Computed values

Crystal & Symmetry & Case & Theory & Result \\
\hline
Ag$_4$SiO$_4$ (silver orthosilicate) & P4$_2$/n & (111) face, terminated by O over Ag & r²SCAN & specific surface energy 0.59 J/m^2 \\
α-aluminum arsenate(10$\bar{1}$0) slab & - & terminated by half a plane of AlAs over 2 O, from the bulk band edges & HSE06 & CBM depth below vacuum 3.07 eV \\
Cd$_3$SeS$_2$ & Fdd2 & substitutional nitrogen on the sulfur site, under growth conditions most conducive to the defect, on the 8a site at (0, 0, 0.63) & r²SCAN+rVV10 with HSE06 band edges & formation energy at the VBM for charge state +3 3.19 eV; formation energy at the VBM for charge state +2 3.16 eV; formation energy at the VBM for charge state 0 3.33 eV; formation energy at the VBM for charge state -1 3.90 eV \\
LiSrTeI & R$\bar{3}$m & - & r²SCAN+rVV10 & monolayer electron affinity 3.08 eV; layer thickness d (between outermost atomic centres) 11.33 Å; monolayer strain on release from the crystal 0.0 %; centre-to-centre layer separation in the crystal 14.69 Å; minimum interatomic separation between neighbouring layers 4.32 Å \\
BaMgAu$_2$Zn$_2$(10$\bar{1}$0) slab & P$\bar{3}$m1 & terminated by AuZn over BaMg & r²SCAN & mean tensile surface stress (τ$_{11}$ + τ$_{22}$)/2 -0.2 N/m \\
hexagonal plutonium trihydride(0001) slab & P6$_3$/mmc & terminated by H over PuH, from the bulk band edges & r²SCAN & IP 4.04 eV \\
ScFe$_6$Sn$_6$ & P6/mmm & neutral scandium vacancy defect, scandium-rich environment & r²SCAN & defect formation enthalpy ΔH$_f$ 1.56 eV \\
V$_{0.5}$Ir$_{0.5}$O$_2$ & P4$_2$/mnm & random-alloy phase & r²SCAN+U & average magnitude of the local Ir spin moment (atomic spheres) 0.21 μ_B; average magnitude of the local V spin moment (atomic spheres) 0.94 μ_B \\